DFT results

According to GGA-PBEsol, NbIrCuAl [F-43m] has a bulk modulus K of 215 GPa.

At the GGA-PBEsol level, the (100) surface of Ba2UCuO6 [I4/m] (8.5 Å film) (remark: doubtful: the result may have an error that comes from the set-up or the analysis) shows a maximum atom-resolved spin moment of 0.501 μB.